Calculations on CrSnO4 (chromium tin oxide) (C2/m, #12) with r2SCAN+U yield a site moments (Cr) of 1.81 μB.